Calculated properties

- GaB5As6 in Pmm2, -3% uniaxial strain along [001]: GFN1-xTB (tight binding) strain-induced change in total energy 7.483 meV/atom, uniaxial stress (tension positive) -5.356 GPa
- ordered Na0.75Li0.25NbO3 in C2, +0.75% biaxial strain in the (001) plane: DFT-r2SCAN strain-induced change in total energy 1.233 meV/atom, average in-plane stress (tensile positive) 1.924 GPa